Formula & Case & Functional & Shortest P–Mo interatomic distance [Å] & Bader partial charge on the P solute [e] & Additional expansion perpendicular to the boundary plane vs. the clean boundary [Å] \\
\hline
bcc Mo Σ13(510)[001] symmetric tilt GB with P solute & interstitial dopant, areal concentration 3.95×10¹⁸ m⁻² & DFT (r2SCAN) & 2.46 & -1.14 & 0.32 \\